[r2SCAN+U] Ca2FeTaO6 (space group P21/c), temperature: 600 K: cubic forces at classical thermal displacements percent of harmonic = 21, four phonon percent of heat carrying phonons scattering = 12, tunnelling percent of conductivity = 29
[r²SCAN] Cu3ScO6 (space group Cmmm), temperature: 300 K: lattice thermal conductivity within one 100 nm grain (a) = 5.1 W/(m K), lattice thermal conductivity within one 100 nm grain (b) = 5.2 W/(m K), lattice thermal conductivity within one 100 nm grain (c) = 6.7 W/(m K)
[r2SCAN+SOC] L10 NiZn, electrons as charge carriers (remark: The undoped crystal's own electrons and holes change the coefficient by 10 μV/K or more up to 10²¹ per cm³ at 300 K, up to 10²¹ at 600 K and up to 10²¹ at 900 K, and the second set's often at heavier doping and lower temperature too. Those values hang on the overlap, and on giving electrons and holes the same relaxation time): highest power factor over relaxation time (300 K) = 0.97 ×10¹⁰ W/(m K² s), highest power factor over relaxation time (600 K) = 4.0 ×10¹⁰ W/(m K² s), highest power factor over relaxation time (900 K) = 9.8 ×10¹⁰ W/(m K² s)
[r2SCAN+rVV10 and r2SCAN] CsBaVS4 (space group Pnma): mean longitudinal polar phonon = 18 meV